First-principles data

RhAuSn4 (Pbam, no. 55)
functional: r²SCAN
formation energy: -0.16 eV/atom

Ni6Au2NS (R-3m, no. 166)
functional: r²SCAN
formation energy: -0.06 eV/atom

C32H28F6N8O4Zn (P-1, no. 2)
functional: r²SCAN+rVV10
formation energy: -0.32 eV/atom

Y4Rh2Pd (I-42d, no. 122)
functional: r²SCAN
formation energy: -0.77 eV/atom